rock-salt dysprosium antimonide, p-type carriers by r²SCAN with spin–orbit coupling (remark: The undoped crystal's own electrons and holes change the coefficient by 10 μV/K or more up to 10²¹ per cm³ at 300 K, up to 10²¹ at 600 K and up to 10²¹ at 900 K, and the second set's often at heavier doping and lower temperature too. Those values, of which some even have their sign reversed, hang on the overlap, and on giving electrons and holes the same relaxation time. r2SCAN can close a real gap. In the DFT code and without spin-orbit coupling, HSE06 gives these bands no gap) → Seebeck coefficient (1e+18 cm⁻³ doping, 600 K) -13 μV/K, Seebeck coefficient (1e+19 cm⁻³ doping, 600 K) -13 μV/K, Seebeck coefficient (1e+20 cm⁻³ doping, 600 K) -12 μV/K, Seebeck coefficient (1e+21 cm⁻³ doping, 600 K) 6 μV/K
LiH2C5O4 (P-1, No. 2) by DFT-r2SCAN → ω_max 3214 1/cm, phonon band centre 866 1/cm, Debye characteristic temperature from the first moment of the phonon spectrum 1662 K, width of the largest phonon bandgap 762 1/cm, ZPE 161.1 meV/atom, isochoric specific heat capacity (298 K) 1.02 J g⁻¹ K⁻¹
Zn2Ni3O8 (C2/m, No. 12), at T = 300 K by r²SCAN+U → wavenumber below which modes carry 50% of the heat in a polycrystal with 100 nm grains 95 1/cm, wavenumber below which modes carry 90% of the heat in a polycrystal with 100 nm grains 293 1/cm
Ca3Ir(CN)3 (P6_3/m, No. 176) by r²SCAN with spin–orbit coupling (remark: The undoped crystal's own electrons and holes change the coefficient by 10 μV/K or more up to 10¹⁸ per cm³ at 600 K and up to 10¹⁹ at 900 K, and the second set's often at heavier doping and lower temperature too. Those values, of which some even have their sign reversed, hang on the gap, and on giving electrons and holes the same relaxation time. r2SCAN usually makes a gap too narrow. HSE06 gives these bands a gap of 1.43 eV) → S_undoped(600 K) with DOS scattering -782 μV/K, S_undoped(900 K) with DOS scattering -526 μV/K